| crystal | case | method | remark | result |
|---|---|---|---|---|
| interstitial F in amorphous InGaZnO4 of low density (5.24 g/cm³) | Fermi level at the conduction band minimum, against ½F2 | DD-PBE0 | a learned potential made the glass; not checked against measurements | standard deviation over sites of the formation energy (charge -1) 0.25 eV |
| interstitial boron atom at the commensurate interface between tetragonal MoSi₂(110) and the Ta-terminated (0001) surface of WC-type TaN | 0.71 nm² of interface per solute atom, surface cell ratio 4:9, relative rotation 0.1°, residual TaN strain 2.8% / 2.5% | r2SCAN | not checked against measurements; an idealized interface, with no sites tried inside the TaN; the host has moments that may be an artifact; the conductor would break within itself first | free-surface segregation energy from an interstitial site in bulk MoSi2 (negative if bound) (solute on the TaN fracture surface) -2.87 eV |
| gaseous CHF2OCH2 | - | ωB97M-V//ωB97X-D3(BJ) | not checked against measurements | adiabatic ionization energy 7.69 eV |
| the gas-phase reaction RuOF4 → RuOF3 + F | - | a collision-limit estimate on CCSD(T)//PBE0-D3(BJ) with Lindemann falloff | not checked against measurements | log10 of an upper bound on the rate constant in s⁻¹ (300 °C, in 100 Pa of N2) -9.0 |